compound & space group & functional & lowest Γ-point phonon frequency excluding acoustic modes (imaginary reported as negative) [1/cm] \\
\hline
NbWMo2Si8 & I-4m2 & PET-OMAD-S (machine-learned potential) & 149.9 \\